Simulation summary

According to Boltzmann equation in the hybrid HSE06, orthorhombic chromium(III) vanadate (space group Cmcm) has a proportion of κ_lat carried by interband phonon tunnelling at 300 K in HSE06 of 0.85 % and an average frequency-normalised phonon broadening at 300 K at the HSE06 level of 0.7 %. According to Boltzmann equation in the hybrid HSE06, CaGeO3 (space group R-3) has a proportion of κ_lat carried by interband phonon tunnelling at 300 K in HSE06 of 4.92 %, a HSE06 Boltzmann-transport lattice thermal conductivity anisotropy (highest/lowest direction) at 300 K of 1.42, a HSE06-BTE phonon thermal conductivity at 300 K, minimised over all directions of 7.69 W/m·K, an average frequency-normalised phonon broadening at 300 K at the HSE06 level of 2.1 % and a mean phonon thermal conductivity at 300 K from Boltzmann transport with the HSE06 hybrid functional of 9.83 W/m·K. At the Boltzmann equation in the hybrid HSE06 level, CuHg2AlS4 (space group I-4) shows a proportion of κ_lat carried by interband phonon tunnelling at 300 K in HSE06 of 8.50 %, a HSE06 Boltzmann-transport lattice thermal conductivity anisotropy (highest/lowest direction) at 300 K of 1.11, a HSE06-BTE phonon thermal conductivity at 300 K, minimised over all directions of 1.26 W/m·K, an average frequency-normalised phonon broadening at 300 K at the HSE06 level of 4.5 % and a mean phonon thermal conductivity at 300 K from Boltzmann transport with the HSE06 hybrid functional of 1.35 W/m·K. According to Boltzmann equation in the hybrid HSE06, α-Ga2O3 (space group R-3c) has a proportion of κ_lat carried by interband phonon tunnelling at 300 K in HSE06 of 3.83 %, a HSE06 Boltzmann-transport lattice thermal conductivity anisotropy (highest/lowest direction) at 300 K of 1.19, a HSE06-BTE phonon thermal conductivity at 300 K, minimised over all directions of 13.55 W/m·K, an average frequency-normalised phonon broadening at 300 K at the HSE06 level of 2.1 % and a mean phonon thermal conductivity at 300 K from Boltzmann transport with the HSE06 hybrid functional of 14.43 W/m·K. Experimentally, Ga2O3 (β, C2/m) has a thermal conductivity of 0.2 W/(cm K).